Relaxed structures from a DFT study of these cases:
- an N dangling bond (backed by three Ga) with added F near the interface of Si3N4 on the polar faces of GaN
- an N dangling bond (backed by three Ga) near the interface of Si3N4 on the polar faces of GaN

They can include metastable forms and reference structures, such as a clean host or a free molecule. Learned potentials proposed many of the starting structures, and made any amorphous part.

A periodic cell (FGa75H20N146Si50, charge -2), relaxed in r2SCAN:
292
Lattice="11.4786 0 0 -0.4415 11.4701 0 -0.2932 -0.2245 23.9293" pbc="T T T"
H 2.133 8.838 0.033
H 7.237 10.267 0.044
N 10.172 1.234 0.448
N 0.037 6.623 0.559
N 9.188 4.413 0.698
N 7.015 1.969 0.837
N 0.769 3.564 0.844
N 6.131 4.964 0.791
N 10.537 9.642 0.826
N 1.702 0.417 0.907
N 3.838 2.693 0.85
N 3.055 5.768 0.922
N 4.368 11.129 0.881
N 8.319 7.357 0.956
N 2.084 8.831 1.048
N 7.424 10.395 1.03
N 5.282 8.052 1.106
Ga 8.751 2.506 1.258
Ga 9.22 10.97 1.323
Ga 0.418 1.675 1.366
Ga 5.692 3.164 1.418
Ga 10.956 4.874 1.425
Ga 4.761 6.317 1.425
Ga 1.779 7 1.447
Ga 10.137 7.839 1.364
Ga 6.543 0.27 1.477
Ga 3.414 0.874 1.485
Ga 2.603 4.07 1.476
Ga 7.834 5.57 1.471
Ga 3.957 9.294 1.489
Ga 0.823 10.188 1.488
Ga 6.955 8.594 1.582
N 8.807 2.504 3.291
N 10.118 7.841 3.337
N 9.225 10.941 3.318
N 6.552 0.195 3.446
N 3.477 0.947 3.45
N 0.357 1.742 3.357
N 5.659 3.244 3.392
N 2.57 3.983 3.432
N 10.97 4.828 3.354
N 7.879 5.544 3.401
N 1.691 7.065 3.432
N 4.803 6.269 3.458
N 7.045 8.62 3.526
N 3.893 9.377 3.485
N 0.799 10.132 3.45
Ga 1.688 0.458 4.013
Ga 10.097 1.234 4.001
Ga 7.021 1.989 3.968
Ga 3.907 2.726 4.045
Ga 0.805 3.505 4.007
Ga 9.214 4.266 3.989
Ga 6.103 5.015 4.037
Ga 3.031 5.783 4.014
Ga -0.054 6.593 4.045
Ga 8.358 7.332 4.032
Ga 5.232 8.075 3.999
Ga 2.13 8.859 4.045
Ga 10.518 9.643 4.005
Ga 7.466 10.423 4.028
Ga 4.351 11.146 4.071
N 1.689 0.458 5.995
N 10.098 1.218 5.977
N 7.014 1.985 5.954
N 3.906 2.739 6.005
N 0.811 3.505 5.974
N 9.222 4.267 5.95
N 6.127 5.018 5.991
N 3.019 5.79 5.99
N -0.071 6.573 5.997
N 8.352 7.33 5.986
N 5.232 8.086 5.991
N 2.125 8.867 6.01
N 10.523 9.641 5.971
N 7.461 10.415 5.993
N 4.349 11.162 6.033
Ga 6.564 0.206 6.607
Ga 3.452 0.96 6.633
Ga 0.381 1.728 6.636
Ga 8.767 2.487 6.593
Ga 5.678 3.237 6.604
Ga 2.579 4.014 6.616
Ga 10.982 4.78 6.603
Ga 7.89 5.544 6.573
Ga 4.792 6.298 6.589
Ga 1.714 7.077 6.605
Ga 10.102 7.871 6.619
Ga 7 8.615 6.564
Ga 3.905 9.359 6.6
Ga 0.81 10.146 6.629
Ga 9.216 10.908 6.627
N 7.885 5.557 8.516
N 7.001 8.62 8.525
N 6.552 0.19 8.578
N 3.447 0.963 8.596
N 0.39 1.723 8.616
N 8.763 2.491 8.553
N 5.669 3.229 8.562
N 2.578 4.008 8.58
N 10.996 4.781 8.56
N 4.792 6.281 8.553
N 1.719 7.08 8.553
N 10.113 7.899 8.572
N 3.897 9.35 8.556
N 0.818 10.146 8.61
N 9.219 10.905 8.591
Ga 9.208 4.294 9.133
Ga -0.051 6.593 9.143
Ga 8.335 7.349 9.12
Ga 5.237 8.075 9.131
Ga 10.089 1.222 9.204
Ga 6.996 1.973 9.194
Ga 3.901 2.743 9.227
Ga 6.13 5.012 9.156
Ga 3.019 5.794 9.197
Ga 2.14 8.853 9.217
Ga 7.445 10.388 9.187
Ga 4.321 11.133 9.173
Ga 1.71 0.438 9.291
Ga 0.836 3.507 9.253
Ga 10.55 9.675 9.291
N 8.348 7.37 11.038
N 10.066 1.236 11.145
N 9.201 4.333 11.057
N 6.145 4.978 11.111
N 3.008 5.794 11.147
N -0.057 6.625 11.064
N 5.249 8.039 11.073
N 4.277 11.088 11.114
N 6.996 1.955 11.164
N 3.899 2.752 11.184
N 2.15 8.825 11.176
N 7.433 10.386 11.16
N 1.721 0.425 11.278
N 0.83 3.519 11.252
N 10.558 9.737 11.325
Ga 6.478 0.148 11.71
Ga 8.776 2.557 11.696
Ga 10.963 4.859 11.655
Ga 7.873 5.616 11.712
Ga 4.8 6.245 11.7
Ga 10.095 7.89 11.728
Ga 7 8.579 11.696
Ga 3.936 9.275 11.742
Ga 5.672 3.214 11.78
Ga 1.679 7.044 11.809
Ga 3.496 0.958 11.868
Ga 0.352 1.704 11.861
Ga 2.605 4.048 11.929
Ga 9.129 10.992 11.872
Ga 0.935 10.096 12.005
H 0.201 1.516 13.398
N 6.1 -0.017 13.538
H 3.783 1.118 13.45
N 8.951 2.943 13.545
N 10.796 5.188 13.585
N 8.084 5.763 13.627
N 5.012 6.092 13.595
N 10.001 7.806 13.623
N 6.986 8.265 13.582
N 1.402 7.12 13.73
N 4.066 8.672 13.729
N 2.944 4.274 13.801
N 9.028 -0.019 13.924
N 5.579 3.13 13.863
N 1.579 9.81 13.935
H -0.014 4.524 14.008
H 6.549 3.38 14.089
Si 9.152 4.562 14.078
Si 8.403 7.407 14.139
H 4.271 9.607 14.115
Si 5.499 7.597 14.187
Si -0.215 6.823 14.26
Si 4.551 4.643 14.357
H 0.446 2.657 14.452
Si 2.391 8.327 14.463
H 9.328 10.958 14.478
Si 5.591 1.316 14.566
Si 6.959 11.162 14.606
Si 8.838 1.701 14.699
N 0.55 3.393 15.155
Si 0.901 10.604 15.219
N 7.258 1.363 15.257
Si 2.178 3.893 15.274
N 1.532 0.809 15.481
N 10.676 10.647 15.64
N 9.194 4.313 15.744
N 3.385 2.731 15.831
N 8.472 7.842 15.838
N 4.663 0.45 15.898
N 10.097 1.824 15.893
N 5.699 7.627 15.894
N 6.584 10.151 15.898
N -0.388 6.761 16.003
N 4.706 4.828 16.081
N 2.814 8.019 16.139
Si 10.605 3.446 16.174
Si -0.093 0.801 16.265
Si 3.027 1.175 16.274
H 9.035 5.099 16.36
N 1.953 5.228 16.413
Si 7.042 8.572 16.426
N 1.292 10.021 16.84
Si 9.806 7.564 16.883
Si 4.383 7.901 16.896
Si 5.283 10.855 16.915
H 6.465 2.075 17
Si 4.557 3.332 16.973
Si 3.449 5.364 17.221
Si 0.491 5.721 17.154
Si -0.359 10.187 17.263
Si 2.502 9.138 17.54
N 4.248 9.561 17.502
N 11.057 4.193 17.611
N 5.759 2.385 17.673
H 6.801 6.036 17.839
N 2.602 1.364 17.91
N 10.307 8.902 17.899
N -0.14 0.304 17.972
N 6.916 0.128 18.108
N 9.387 6.421 18.071
N 4.064 6.679 18.091
N 7.102 8.754 18.128
N 3.527 3.967 18.203
H 2.084 0.615 18.342
H 8.75 2.12 18.615
N 0.582 6.702 18.577
Si 7.921 5.985 18.793
Si 7.399 10.355 18.837
Si 2.709 2.703 18.981
Si 5.995 1.317 19.109
N 9.644 2.19 19.093
Si 10.049 3.873 19.059
N 2.024 8.81 19.207
N 8.349 4.425 19.338
Si 10.375 0.676 19.407
Si 10.55 6.489 19.368
N 8.994 10.665 19.461
Si 10.099 9.281 19.603
Si 6.505 8.118 19.711
Si 4.288 6.284 19.835
N 5.074 0.05 19.853
N 1.292 3.052 19.944
Si 1.589 7.26 19.911
N 10.909 4.963 20.083
N 3.78 2.255 20.206
N 5.409 4.884 20.188
N 2.561 5.865 20.25
N 7.504 6.854 20.243
N 4.904 7.926 20.229
N 6.427 2.497 20.343
N 9.891 7.764 20.292
N 6.676 9.756 20.274
N 2.075 0.368 20.384
Si 1.687 10.112 20.376
Si 7.1 4.071 20.452
N -0.037 9.888 20.512
Si 1.122 4.659 20.61
Si 4.843 9.859 20.687
Si 3.759 0.57 20.807
Si 4.895 3.316 20.775
Si 1.123 1.621 21.027
N 10.98 0.945 21.118
H -0.384 10.685 21.061
N 3.183 10.139 21.215
N 0.7 7.371 21.539
Si 8.698 7.383 21.473
H 0.17 8.241 21.499
Si 7.249 10.113 21.905
N 8.375 0.3 22.13
N 7.367 4.315 22.187
N 0.778 4.833 22.322
N 8.222 8.773 22.294
N 5.543 10.232 22.312
N 4.556 3.555 22.445
N 9.556 6.04 22.367
N 3.988 0.805 22.517
H 7.566 0.835 22.468
Si 9.807 1.267 22.497
N 1.661 2.284 22.532
N 10.125 3.042 22.526
H 5.444 6.084 22.588
Si -0.151 6.245 22.661
Si 8.971 4.406 22.849
Si 0.391 3.35 23.049
Si 5.773 4.702 22.975
Si 4.034 10.668 23.027
Si 3.438 2.321 23.051
F 3.437 9.124 23.257
H 10.215 9.414 23.733
H 7.944 7.285 23.877

A periodic cell (FGa75H20N146Si50, charge +3, net moment 1 μB), relaxed in r2SCAN:
292
Lattice="11.4786 0 0 -0.4415 11.4701 0 -0.2932 -0.2245 23.9293" pbc="T T T"
N 10.151 1.234 0.43
N 0.02 6.635 0.537
N 9.176 4.406 0.677
N 10.514 9.639 0.743
N 6.976 1.967 0.779
N 3.83 2.722 0.826
N 0.742 3.576 0.832
N 6.122 4.979 0.751
N 2.158 8.867 0.801
N 4.292 11.086 0.767
N 8.275 7.353 0.892
N 1.668 0.467 1
N 3.026 5.769 1.011
N 5.2 8.068 0.975
N 7.393 10.408 0.975
Ga 8.714 2.506 1.243
Ga 10.096 7.841 1.327
Ga 9.202 10.977 1.293
Ga 6.529 0.279 1.447
Ga 0.295 1.75 1.39
Ga 5.698 3.175 1.411
Ga 10.923 4.89 1.42
Ga 1.7 7.085 1.391
Ga 0.792 10.119 1.374
Ga 3.459 0.926 1.474
Ga 2.532 3.992 1.496
Ga 7.844 5.559 1.453
Ga 4.812 6.225 1.459
Ga 7.008 8.63 1.531
Ga 3.871 9.379 1.536
N 0.343 1.739 3.332
N 8.783 2.504 3.256
N 10.953 4.832 3.333
N 1.682 7.089 3.339
N 10.089 7.849 3.285
N 0.8 10.137 3.321
N 9.198 10.936 3.271
N 6.514 0.198 3.391
N 3.454 0.951 3.397
N 5.638 3.259 3.362
N 2.553 4.008 3.407
N 7.856 5.55 3.368
N 4.783 6.302 3.387
N 6.975 8.608 3.432
N 3.884 9.374 3.432
Ga 1.666 0.455 4.014
Ga 10.06 1.229 3.994
Ga 7.002 1.994 3.967
Ga 3.898 2.739 4.047
Ga 0.775 3.517 4.018
Ga 9.191 4.265 3.985
Ga 6.099 5.017 4.035
Ga 3 5.806 4.026
Ga -0.084 6.601 4.019
Ga 8.331 7.334 4.012
Ga 2.104 8.87 4.037
Ga 10.5 9.649 3.966
Ga 7.435 10.424 4.002
Ga 5.213 8.088 4.065
Ga 4.339 11.164 4.077
N 10.08 1.219 5.944
N 6.994 1.984 5.926
N 9.201 4.272 5.926
N 8.329 7.343 5.943
N 10.518 9.646 5.914
N 7.439 10.408 5.944
N 1.674 0.453 5.958
N 3.887 2.74 5.978
N 0.797 3.505 5.952
N 6.099 5.03 5.961
N 3.004 5.801 5.958
N -0.078 6.581 5.952
N 5.21 8.088 5.984
N 2.109 8.872 5.965
N 4.328 11.16 6.002
Ga 6.551 0.205 6.606
Ga 3.433 0.961 6.637
Ga 0.361 1.726 6.633
Ga 8.751 2.49 6.589
Ga 5.664 3.239 6.603
Ga 2.561 4.016 6.619
Ga 10.962 4.787 6.596
Ga 7.874 5.552 6.567
Ga 4.773 6.296 6.615
Ga 1.692 7.083 6.609
Ga 10.087 7.877 6.598
Ga 6.992 8.621 6.58
Ga 3.88 9.367 6.617
Ga 0.789 10.147 6.632
Ga 9.201 10.906 6.607
N 8.751 2.49 8.533
N 5.657 3.23 8.546
N 10.983 4.785 8.539
N 7.869 5.559 8.497
N 1.708 7.08 8.54
N 10.099 7.899 8.54
N 6.986 8.62 8.514
N 3.881 9.349 8.547
N 6.538 0.187 8.557
N 3.434 0.959 8.581
N 0.379 1.721 8.594
N 2.567 4.01 8.567
N 4.776 6.281 8.553
N 0.806 10.142 8.59
N 9.206 10.902 8.56
Ga 9.194 4.293 9.128
Ga -0.067 6.595 9.141
Ga 8.325 7.348 9.121
Ga 5.226 8.077 9.144
Ga 10.075 1.219 9.197
Ga 6.988 1.97 9.188
Ga 3.89 2.739 9.22
Ga 0.818 3.506 9.244
Ga 6.122 5.011 9.161
Ga 3.003 5.792 9.206
Ga 2.124 8.853 9.226
Ga 7.437 10.389 9.186
Ga 4.31 11.133 9.178
Ga 1.694 0.435 9.291
Ga 10.534 9.673 9.284
N 9.192 4.331 11.049
N 8.339 7.368 11.033
N 10.059 1.234 11.134
N 6.137 4.976 11.113
N -0.065 6.626 11.057
N 5.239 8.036 11.078
N 7.427 10.384 11.149
N 4.273 11.081 11.111
N 6.99 1.95 11.154
N 3.894 2.74 11.18
N 0.822 3.518 11.244
N 3.001 5.785 11.163
N 2.141 8.819 11.179
N 1.709 0.417 11.268
N 10.547 9.732 11.31
Ga 6.475 0.142 11.705
Ga 8.771 2.556 11.698
Ga 10.949 4.861 11.652
Ga 7.871 5.616 11.714
Ga 4.798 6.244 11.701
Ga 10.085 7.889 11.728
Ga 6.996 8.58 11.699
Ga 3.926 9.272 11.749
Ga 5.671 3.206 11.762
Ga 1.665 7.043 11.813
Ga 3.483 0.939 11.868
Ga 0.342 1.699 11.858
Ga 2.603 4.025 11.884
Ga 9.124 10.99 11.865
Ga 0.918 10.09 12.002
H 3.744 1.102 13.443
H 0.204 1.538 13.399
N 6.119 -0.021 13.54
N 8.934 2.942 13.551
N 10.778 5.19 13.584
N 8.066 5.766 13.635
N 4.994 6.093 13.609
N 9.999 7.806 13.626
N 6.981 8.273 13.59
N 1.418 7.077 13.748
N 4.056 8.667 13.743
N 2.995 4.238 13.841
N 9.043 -0.024 13.924
N 5.598 3.119 13.885
H -0.034 4.522 13.996
N 1.553 9.775 13.953
H 6.583 3.355 14.07
Si 9.137 4.562 14.086
Si 8.401 7.41 14.148
H 4.256 9.606 14.123
Si 5.495 7.613 14.197
Si -0.224 6.819 14.265
Si 4.637 4.636 14.391
H 0.457 2.676 14.456
Si 2.387 8.312 14.485
H 9.343 10.949 14.471
Si 5.646 1.307 14.568
Si 6.98 11.144 14.606
Si 8.851 1.696 14.703
N 0.544 3.416 15.161
Si 0.897 10.581 15.241
N 7.277 1.346 15.28
Si 2.138 3.945 15.325
N 1.533 0.796 15.481
N 10.676 10.639 15.671
N 9.194 4.325 15.757
N 4.666 0.482 15.887
N 10.107 1.834 15.905
N 3.333 2.779 15.858
N 5.698 7.633 15.906
N 8.474 7.847 15.854
N 6.592 10.156 15.919
N -0.382 6.782 16.016
N 4.748 4.828 16.11
Si 3.029 1.167 16.243
Si 10.601 3.461 16.186
N 2.812 8.027 16.175
Si -0.096 0.798 16.267
H 9.028 5.119 16.361
N 1.967 5.279 16.42
Si 7.045 8.572 16.439
Si 9.809 7.58 16.897
Si 4.386 7.93 16.902
N 1.298 10.027 16.886
Si 5.284 10.863 16.907
Si 4.574 3.347 16.998
H 6.444 2.054 17.056
Si 3.471 5.404 17.218
Si 0.496 5.761 17.164
Si -0.355 10.191 17.291
N 4.252 9.584 17.515
N 11.085 4.209 17.623
Si 2.518 9.167 17.594
N 5.715 2.348 17.714
H 6.821 6.034 17.845
N 2.602 1.364 17.898
N 10.316 8.908 17.938
N -0.123 0.315 17.995
N 9.41 6.43 18.096
N 4.085 6.701 18.112
N 7.097 8.755 18.149
N 6.872 0.112 18.159
H 1.977 0.649 18.249
N 3.506 3.99 18.189
H 8.765 2.14 18.63
N 0.614 6.744 18.6
Si 7.939 5.986 18.8
Si 2.677 2.72 18.936
Si 7.39 10.35 18.864
Si 5.939 1.257 19.145
N 9.655 2.201 19.12
Si 10.076 3.882 19.062
N 8.374 4.422 19.347
N 2.122 8.846 19.329
Si 10.37 0.677 19.4
Si 10.575 6.511 19.38
N 8.994 10.665 19.493
Si 10.125 9.291 19.639
Si 6.517 8.123 19.716
Si 4.3 6.288 19.837
N 4.989 -0.063 19.935
Si 1.622 7.269 19.938
N 1.313 3.026 19.98
N 3.808 2.298 20.126
N 10.951 4.975 20.094
N 5.439 4.895 20.164
N 2.582 5.857 20.275
N 7.509 6.859 20.255
N 9.916 7.77 20.326
N 4.91 7.931 20.277
N 6.659 9.753 20.307
N 6.402 2.464 20.363
Si 7.128 4.022 20.429
N 2.148 0.319 20.487
Si 1.154 4.66 20.611
N -0.012 9.882 20.598
Si 1.731 10.063 20.564
Si 4.901 3.363 20.742
Si 3.782 0.729 20.782
Si 4.809 9.748 20.791
Si 1.131 1.585 21.04
N 10.994 0.933 21.126
H -0.376 10.693 21.111
Si 8.701 7.385 21.467
H 0.182 8.233 21.526
N 0.723 7.367 21.572
N 3.155 9.893 21.66
Si 7.281 10.113 21.898
N 8.376 0.307 22.123
N 7.375 4.27 22.172
N 0.814 4.829 22.343
N 8.23 8.768 22.322
H 7.563 0.848 22.44
N 4.506 3.64 22.409
N 9.553 6.024 22.363
N 5.564 10.224 22.376
N 4.064 0.933 22.472
Si 9.806 1.268 22.461
N 10.13 3.04 22.515
H 5.542 6.096 22.524
N 1.65 2.25 22.568
Si -0.161 6.237 22.629
Si 8.971 4.398 22.826
Si 5.803 4.713 22.915
Si 4.071 10.824 22.934
Si 3.434 2.401 23.024
Si 0.366 3.346 23.029
F 4.714 7.873 23.462
H 1.95 8.625 23.709
H 10.117 9.382 23.651
H 7.929 7.28 23.809
H 6.887 10.097 23.919

A periodic cell (FGa75H20N146Si50, charge +4), relaxed in r2SCAN:
292
Lattice="11.4786 0 0 -0.4415 11.4701 0 -0.2932 -0.2245 23.9293" pbc="T T T"
H 7.209 10.288 0.002
N 10.153 1.228 0.434
N 0.025 6.629 0.541
N 9.177 4.399 0.682
N 6.983 1.958 0.817
N 3.833 2.711 0.835
N 0.749 3.562 0.838
N 6.121 4.971 0.76
N 2.157 8.856 0.827
N 10.524 9.633 0.768
N 4.293 11.079 0.776
N 1.675 0.444 0.905
N 3.033 5.76 0.924
N 8.287 7.345 0.912
N 5.213 8.061 0.994
N 7.4 10.396 0.988
Ga 8.737 2.498 1.259
Ga 10.114 7.839 1.348
Ga 9.215 10.966 1.311
Ga 0.36 1.697 1.38
Ga 5.682 3.171 1.423
Ga 10.936 4.875 1.429
Ga 1.752 7.045 1.386
Ga 0.815 10.158 1.385
Ga 6.521 0.254 1.459
Ga 3.395 0.907 1.471
Ga 2.555 4.042 1.485
Ga 7.839 5.554 1.466
Ga 4.755 6.212 1.454
Ga 3.868 9.365 1.546
Ga 7.012 8.615 1.557
N 0.346 1.737 3.339
N 8.785 2.5 3.262
N 10.958 4.829 3.34
N 10.094 7.844 3.301
N 0.804 10.128 3.349
N 9.205 10.934 3.284
N 6.521 0.194 3.4
N 3.461 0.946 3.408
N 5.646 3.254 3.372
N 2.559 4.002 3.414
N 7.863 5.545 3.378
N 4.796 6.304 3.398
N 1.684 7.087 3.353
N 3.89 9.37 3.445
N 6.985 8.606 3.454
Ga 1.67 0.449 4.005
Ga 10.075 1.228 3.994
Ga 7.007 1.99 3.972
Ga 3.894 2.733 4.04
Ga 0.786 3.508 4.011
Ga 9.2 4.264 3.987
Ga 6.1 5.022 4.035
Ga 3.006 5.804 4.012
Ga -0.07 6.599 4.021
Ga 8.34 7.33 4.019
Ga 2.104 8.863 4.04
Ga 10.513 9.645 3.973
Ga 7.445 10.422 4.01
Ga 5.218 8.083 4.07
Ga 4.338 11.162 4.077
N 7.001 1.985 5.933
N 9.208 4.272 5.932
N 10.523 9.646 5.928
N 1.681 0.455 5.965
N 10.087 1.222 5.95
N 3.893 2.741 5.983
N 0.803 3.506 5.958
N 6.106 5.03 5.967
N 3.011 5.802 5.96
N -0.073 6.58 5.961
N 8.335 7.342 5.953
N 5.217 8.091 5.994
N 2.116 8.874 5.978
N 7.446 10.411 5.955
N 4.335 11.162 6.01
Ga 6.557 0.206 6.603
Ga 3.437 0.964 6.632
Ga 0.371 1.728 6.629
Ga 8.759 2.491 6.587
Ga 5.669 3.24 6.598
Ga 2.567 4.021 6.61
Ga 10.971 4.787 6.592
Ga 7.881 5.552 6.564
Ga 4.777 6.297 6.608
Ga 1.7 7.083 6.603
Ga 10.095 7.877 6.597
Ga 6.998 8.621 6.576
Ga 3.886 9.368 6.614
Ga 0.797 10.151 6.629
Ga 9.209 10.909 6.605
N 8.758 2.495 8.538
N 5.662 3.235 8.549
N 10.99 4.788 8.544
N 7.878 5.564 8.5
N 1.713 7.086 8.542
N 10.106 7.903 8.547
N 6.993 8.624 8.517
N 6.545 0.192 8.563
N 3.442 0.968 8.588
N 0.388 1.726 8.602
N 2.574 4.016 8.568
N 4.784 6.287 8.553
N 3.888 9.356 8.554
N 0.815 10.152 8.6
N 9.214 10.91 8.564
Ga 9.202 4.298 9.121
Ga 6.128 5.018 9.148
Ga -0.06 6.6 9.134
Ga 8.332 7.354 9.113
Ga 5.234 8.083 9.134
Ga 10.084 1.226 9.192
Ga 6.994 1.977 9.18
Ga 3.896 2.751 9.215
Ga 0.827 3.512 9.239
Ga 3.01 5.8 9.196
Ga 2.129 8.858 9.217
Ga 7.446 10.392 9.173
Ga 4.318 11.139 9.166
Ga 1.703 0.445 9.288
Ga 10.54 9.678 9.273
N 9.197 4.338 11.05
N 8.345 7.378 11.033
N 10.07 1.243 11.136
N 6.145 4.986 11.106
N -0.06 6.633 11.059
N 5.247 8.046 11.077
N 7.439 10.388 11.143
N 4.279 11.091 11.114
N 6.995 1.957 11.154
N 3.9 2.758 11.189
N 0.829 3.528 11.248
N 3.009 5.799 11.156
N 2.144 8.829 11.181
N 1.728 0.435 11.293
N 10.556 9.741 11.315
Ga 10.956 4.867 11.641
Ga 6.492 0.147 11.678
Ga 8.777 2.562 11.688
Ga 7.876 5.623 11.693
Ga 4.806 6.252 11.686
Ga 10.091 7.897 11.714
Ga 7.002 8.589 11.691
Ga 3.93 9.276 11.732
Ga 3.509 0.963 11.841
Ga 5.683 3.222 11.757
Ga 1.672 7.049 11.798
Ga 9.132 10.998 11.848
Ga 0.347 1.715 11.861
Ga 2.602 4.048 11.899
Ga 0.922 10.101 11.987
H 0.198 1.542 13.405
N 6.122 -0.036 13.517
H 3.928 1.166 13.469
N 8.928 2.95 13.547
N 10.781 5.196 13.583
N 8.075 5.785 13.625
N 5.022 6.093 13.601
N 9.994 7.802 13.622
N 6.979 8.29 13.594
N 1.411 7.096 13.744
N 4.055 8.666 13.744
N 2.975 4.28 13.828
N 9.027 -0.016 13.926
N 5.588 3.134 13.872
H -0.033 4.523 13.99
N 1.551 9.78 13.958
H 6.567 3.357 14.09
Si 9.139 4.566 14.077
Si 8.393 7.428 14.148
H 4.255 9.606 14.122
Si 5.496 7.619 14.192
Si -0.225 6.817 14.265
Si 4.609 4.635 14.368
Si 5.547 1.298 14.496
H 0.443 2.673 14.451
Si 2.389 8.321 14.473
H 9.33 10.956 14.465
Si 6.966 11.147 14.6
Si 8.827 1.699 14.688
N 7.228 1.346 15.232
N 0.538 3.407 15.162
Si 0.878 10.575 15.244
Si 2.141 3.939 15.296
N 1.514 0.789 15.487
N 10.658 10.634 15.674
N 9.187 4.334 15.75
N 4.641 0.462 15.879
N 10.077 1.834 15.905
N 3.322 2.764 15.862
N 5.695 7.632 15.906
N 8.471 7.855 15.856
N 6.575 10.158 15.913
N -0.386 6.785 16.019
N 4.729 4.824 16.097
Si 3.01 1.162 16.248
Si 10.588 3.458 16.179
N 2.811 8.027 16.173
Si -0.123 0.798 16.265
H 9.02 5.129 16.353
N 1.959 5.27 16.422
Si 7.038 8.576 16.436
Si 9.805 7.581 16.898
Si 4.385 7.917 16.906
N 1.28 10.016 16.887
Si 5.273 10.869 16.893
H 6.419 2.038 17.042
Si 4.553 3.339 16.977
Si 3.464 5.398 17.214
Si 0.485 5.752 17.161
Si -0.371 10.195 17.294
N 4.231 9.582 17.501
N 11.067 4.208 17.619
Si 2.499 9.161 17.601
N 5.68 2.318 17.694
H 6.813 6.037 17.845
N 2.581 1.347 17.904
N 10.303 8.91 17.944
N -0.138 0.317 17.997
N 9.405 6.441 18.107
N 4.076 6.697 18.112
N 7.085 8.76 18.146
N 6.851 0.11 18.152
H 1.919 0.659 18.242
N 3.505 3.987 18.19
H 8.75 2.134 18.643
N 0.606 6.741 18.599
Si 7.933 5.98 18.797
Si 2.671 2.713 18.934
Si 7.376 10.356 18.866
Si 5.909 1.253 19.139
N 9.645 2.201 19.122
Si 10.066 3.876 19.057
N 8.369 4.422 19.344
N 2.113 8.84 19.33
Si 10.367 0.685 19.416
Si 10.575 6.508 19.387
N 8.982 10.673 19.492
Si 10.107 9.307 19.634
Si 6.513 8.133 19.715
Si 4.295 6.28 19.838
N 4.98 -0.082 19.931
Si 1.616 7.26 19.938
N 1.315 3.021 19.975
N 3.834 2.278 20.09
N 5.441 4.891 20.147
N 10.952 4.97 20.081
N 6.401 2.463 20.336
N 2.578 5.854 20.274
N 7.521 6.873 20.251
N 9.892 7.776 20.33
N 4.909 7.925 20.272
N 6.654 9.757 20.308
Si 7.135 4.016 20.438
N 2.142 0.313 20.485
Si 1.152 4.648 20.624
N -0.027 9.876 20.598
Si 1.724 10.058 20.573
Si 4.896 3.36 20.743
Si 3.776 0.722 20.785
Si 4.799 9.741 20.802
N 10.992 0.925 21.131
Si 1.129 1.583 21.053
H -0.394 10.676 21.134
N 0.676 7.354 21.537
Si 8.689 7.375 21.5
H 0.17 8.24 21.523
N 3.145 9.883 21.661
Si 7.269 10.125 21.905
N 8.369 0.31 22.123
N 7.371 4.26 22.171
N 0.788 4.825 22.332
N 8.21 8.769 22.319
N 4.513 3.621 22.4
N 9.546 6.017 22.358
N 5.55 10.234 22.367
H 7.561 0.848 22.459
N 4.068 0.931 22.463
Si 9.807 1.262 22.497
N 1.668 2.277 22.547
N 10.131 3.033 22.511
H 5.535 6.08 22.514
Si -0.168 6.228 22.662
Si 8.968 4.382 22.841
Si 5.793 4.705 22.938
Si 3.429 2.397 23.045
Si 0.374 3.343 23.047
Si 4.058 10.824 22.958
F 4.769 7.89 23.474
H 1.953 8.627 23.737
H 10.154 9.39 23.676
H 7.93 7.264 23.831
